First-principles data

ωB97M-V//ωB97X-D3(BJ) gives the gas-phase dissociative ionization e⁻ + SiH3(OMe) → SiH3⁺ + OCH3 + 2 e⁻ (remark: not checked against measurements) a thermochemical onset at 0 K of 12.66 eV. CCSD(T)//ωB97X-D3(BJ) predicts that the dissociation of an isolated BrCN molecule into CN and Br⁻ upon capture of a free electron (parent molecule: cyanogen bromide) (remark: not checked against measurements) has a thermochemical onset at 0 K of 0.45 eV. PBE0-D3(BJ)//ωB97X-D3(BJ) gives the gas-phase dissociative electron attachment e⁻ + SnCl2(SMe2) → SnCl(SMe2)⁻ (as loosely held pieces) + Cl (remark: not checked against measurements) a thermochemical onset at 0 K of 3.12 eV. B2GP-PLYP-D3(BJ)//ωB97X-D3(BJ) predicts that the gas-phase dissociative electron attachment e⁻ + Ti(NHMe)(OMe)3 → Ti(OMe)3 + NHMe⁻ (remark: not checked against measurements) has a thermochemical onset at 0 K of 2.93 eV. B2GP-PLYP-D3(BJ)//ωB97X-D3(BJ) gives the gas-phase dissociative ionization e⁻ + Ta(NtBu)(NEt2) → Ta(NEt2) + NtBu⁺ (rearranged) + 2 e⁻ (remark: not checked against measurements; spin-contaminated) a thermochemical onset at 0 K of 12.34 eV. ωB97M-V//ωB97X-D3(BJ) gives the gas-phase dissociative ionization e⁻ + Ge(OH)4 → Ge(OH)3 + OH⁺ + 2 e⁻ (remark: not checked against measurements) a thermochemical onset at 0 K of 17.40 eV. r2SCAN-D4//ωB97X-D3(BJ) predicts that dissociative electron attachment to gas-phase IrCl(NH2) yielding Ir(NH2)⁻ + Cl (remark: not checked against measurements; a ground state's spin is unsure) has a thermochemical onset at 0 K of 3.14 eV. r2SCAN-D4//ωB97X-D3(BJ) gives the gas-phase dissociative electron attachment e⁻ + MoCl2(OMe) → MoCl2⁻ + OCH3 (remark: not checked against measurements) a thermochemical onset at 0 K of 1.44 eV.